PBEsol run on Ga3Cu3Rh (0001) (P63/m), 6.2 Å thick layer finished: surface energy per unit area = 1.24 J/m²